Computed values

According to LDA, a slab model of the (001) surface of InP (indium(III) phosphide) (thickness ~14 Å, Ga replacing the outermost In atoms) (remark: doubtful) has a density of states within about 0.2 eV of the Fermi level of 0.570 states/eV per atom.
At the PBEsol level, a (001)-oriented surface of CoCu [P2/m] (6.1 Å thin film) shows a surface energy of 2.0 J/m2.
According to PBE, a neutral Ta vacancy in TiTaC2 [P4/mmm] (32-atom cell) has a mean outward shift of the defect site's first shell of neighbours of 0.043 Å and a largest shift of a host atom of 0.060 Å.
According to WC, a (100)-oriented surface of PtNiGe2 [Pmn21] (7.2 Å thin film) has a density of states within about 0.2 eV of the Fermi level of 0.470 states/eV per atom.
At the PBEsol level, a (11-20)-oriented surface of CaBe2CS [P3m1] (5.1 Å thin film) shows an electron affinity of 2.2 eV.
At the PET-OMat-S (machine-learned potential) level, a (11-20)-oriented surface of Sc2Al [P63/mmc] (4.9 Å thin film) shows a surface energy of 1.1 J/m2.
At the vdW-DF-C09 level, a bismuth atom occupying a sulfur lattice site (site 6 of 8) in NbWMo2S8 [P1] (1/16 substitution) (remark: doubtful: it includes the strain energy of another functional's geometry) shows a substitution energy of 2.5 eV.
At the HSE06@PBE level, HfSnSi2O8 [Immm] shows a calculated band gap of 4.5 eV.